(001)-oriented polar orthorhombic Hf0.5Zr0.5O2 (space group Pca2_1) between short-circuited (111)-oriented aluminum electrodes, 8 cation planes thick, ordered alloy, fcc Al strained to fit the film, abrupt single-domain model, polarization counted from cubic fluorite, planes counted from the interface that the polarization points away from by r2SCAN+rVV10 (remark: not checked against measurements; the electrode is strained by up to 6.9%) => average Bader charge of the cations in cation plane 1 2.60 e, average Bader charge of the cations in cation plane 2 2.67 e, average Bader charge of the cations in cation plane 3 2.67 e, average Bader charge of the cations in cation plane 4 2.67 e, average Bader charge of the cations in cation plane 5 2.67 e, average Bader charge of the cations in cation plane 6 2.67 e
amorphous InGaZnO4 of low density (5.53 g/cm³), O atom (bonded to 1 In, 1 Ga and 2 Zn; 3.91 Å from the defect) at an O vacancy holding one H (charge -1; as H on metal; the missing O was bonded to 2 In and 1 Ga; nearest metals In at 1.9 Å, Ga at 1.9 Å, In at 2.1 Å, Zn at 3.9 Å and Zn at 3.9 Å) by r²SCAN (remark: such values missed their lab check; a learned potential made the glass; metals trap two of the electrons, and in HSE06 such forms are almost never as stable as charge +1; the sign means little, as η is near 1) => oxygen-17 quadrupolar coupling C_Q -3.03 MHz, asymmetry parameter of the nuclear quadrupole interaction 0.92